Computed values

Within DD-RSH-CAM, V_Sb in trigonal BiSnSbO6 (P312) (remark: further charges may be stable) is found to have a (0/-) acceptor level above the valence band of 0.99 eV, a (0/-) acceptor level below the conduction band of 3.22 eV, a (-/2-) double acceptor level above the valence band of 1.41 eV, a (-/2-) double acceptor level below the conduction band of 2.80 eV, a (2-/5-) transition level above the valence band of 1.90 eV and a (2-/5-) transition level below the conduction band of 2.31 eV. V_Se in tetragonal ZnGa2Se4 (zinc gallium selenide) (P-42m) was studied in DD-RSH-CAM, where its (2+/0) transition level above the valence band equals 1.27 eV, its (2+/0) transition level below the conduction band equals 1.33 eV, its (0/2-) transition level above the valence band equals 2.41 eV and its (0/2-) transition level below the conduction band equals 0.19 eV. Within DD-RSH-CAM, Sn_In in monoclinic Bi3In5S12 (C2/m) (4i position, fractional coordinates 0.4, 0, 0.01) is found to have a (+/-) transition level above the valence band of 1.70 eV and a (+/-) transition level below the conduction band of 0.53 eV. V_N in orthorhombic Mg3MoN4 (Pmn21) (4b site (0.23, 0.68, 0.6)) was studied in r2SCAN with HSE06 band edges (remark: further charges may be stable), where its (2+/+) double donor level above the valence band equals 0.86 eV, its (2+/+) double donor level below the conduction band equals 3.39 eV, its (+/0) donor level above the valence band equals 3.08 eV, its (+/0) donor level below the conduction band equals 1.18 eV, its (0/-) acceptor level above the valence band equals 3.60 eV and its (0/-) acceptor level below the conduction band equals 0.66 eV.